Crystal; System; Theory; Remark; Initial-state oxygen 1s core-electron binding energy minus its mean value in the film without defects [eV]; O 1s BE shift (initial state only, same atom, defective minus pristine) [eV]
InGaZnO4 quenched into the amorphous state at 270 K ps⁻¹; "O atom (bonded to 1 In, 1 Ga and 2 Zn; 3.48 Å from the defect) at interstitial H (charge -1; as a hydroxyl; nearest metals Zn at 2.4 Å, Zn at 2.5 Å, Ga at 2.5 Å, Zn at 2.9 Å and Zn at 3.1 Å)"; r2SCAN; "not checked against measurements; a learned potential made the glass; metals trap two of the electrons, and in HSE06 such forms are almost never as stable as charge +1; without the cell's charged background, about 0.2 eV higher per unit of positive charge; with the core hole its sign may differ"; 0.22; 0.06